[PBEsol] zinc blende GaN with Ge on 6.25% of the cation sites and compensating vacancies on 2.08% of the cation sites, stress-free, one quasi-random Ga44Ge3N48 cell (remark: not checked against measurements): a-axis lattice parameter = 4.495 Å
[r²SCAN] Zn/Si co-substituted AlN in the layered hexagonal phase, kept flat, with cation-site fractions of 8.33% and 8.33%, respectively, clamped to the wurtzite phase's (0001) plane at -3% biaxial strain, one quasi-random Al40Zn4Si4N48 cell (remark: not checked against measurements): a-axis lattice parameter = 3.012 Å, lattice parameter c = 4.977 Å
[r²SCAN] wurtzite-structure AlN with 50% of its cation sites occupied by In, stress-free, one quasi-random Al24In24N48 cell (remark: not checked against measurements): a-axis lattice parameter = 3.322 Å, lattice parameter c = 5.350 Å
[r²SCAN] wurtzite Al0.75Sc0.25N with Hf on 6.25% of the cation sites and compensating vacancies on 2.08% of the cation sites, (0001) film at -2% biaxial strain, one quasi-random Al32Sc12Hf3N48 cell (remark: not checked against measurements): a-axis lattice parameter = 3.211 Å, lattice parameter c = 5.051 Å
[LDA] layered hexagonal GaN alloyed with Lu (8.33% of the cation sublattice), flat layers imposed, clamped to the wurtzite phase's (0001) plane at -2% biaxial strain, one quasi-random Ga44Lu4N48 cell (remark: not checked against measurements): a-axis lattice parameter = 3.131 Å, lattice parameter c = 5.560 Å
[LDA] wurtzite-structure AlN with 12.5% of its cation sites occupied by B, stress-free, one quasi-random Al42B6N48 cell (remark: not checked against measurements): a-axis lattice parameter = 3.023 Å, lattice parameter c = 4.847 Å
[PBEsol] zb-AlN:Ca,Hf with Ca on 8.33% and Hf on 8.33% of cation sites, stress-free, one quasi-random Al40Ca4Hf4N48 cell (remark: not checked against measurements): a-axis lattice parameter = 4.487 Å
[r²SCAN] wurtzite-structure Al0.67Sc0.33N with 8.33% of its cation sites occupied by La, stress-free, one quasi-random Al28Sc16La4N48 cell (remark: not checked against measurements): a-axis lattice parameter = 3.334 Å, lattice parameter c = 5.114 Å